TaIrRhNi (space group Pmmm); mBEEF; enthalpy of formation -0.57 eV per atom
Pb4SiGe5 (space group Cm); GGA-PBEsol; enthalpy of formation 0.25 eV per atom
AgInMgSe3 (space group Cm, #8); r²SCAN; enthalpy of formation -0.83 eV per atom
AlBCu2Se4 (space group I-4, #82); GGA-PBEsol; enthalpy of formation -0.36 eV per atom
AgPdSc2 (space group P4/mmm, #123); rVV10; enthalpy of formation -0.58 eV per atom
NNi6Zn2 (space group P4/mmm, #123); SevenNet-0 (machine-learned potential); enthalpy of formation -0.16 eV per atom
In3Ni3Rh3Sc2Y (space group Imm2, #44); HSE; enthalpy of formation -0.71 eV per atom
TaMoSSe3 (space group P3m1); r2SCAN+D3(BJ); enthalpy of formation -0.92 eV per atom
Ag3BiSe4 (space group C2/m); OFR2; enthalpy of formation -0.18 eV per atom
As2GeKRb (space group Ima2, #46); PET-MAD-S 1.6 (machine-learned potential); enthalpy of formation -0.52 eV per atom
Zr2Sn3S10 (space group P-3m1); optB88-vdW (remark: doubtful: it includes the strain energy of another functional's geometry); enthalpy of formation -1.03 eV per atom
Ti2HgI2Br2 (space group C2/m); r²SCAN; enthalpy of formation -1.00 eV per atom
NSY2 (space group P6_3/mmc, #194); r2SCAN-L (remark: doubtful: it includes the strain energy of another functional's geometry); enthalpy of formation -2.04 eV per atom
ordered Mg0.5Cd0.5SiSb2 (space group I-4, #82); r²SCAN; enthalpy of formation -0.05 eV per atom
Cu3SnTe4 (space group I-42m, #121); GGA-PBEsol; enthalpy of formation -0.10 eV per atom
Ge3Mg2O8 (space group C2/m, #12); PBEsol+D3(BJ) (remark: doubtful: it includes the strain energy of another functional's geometry); enthalpy of formation -2.17 eV per atom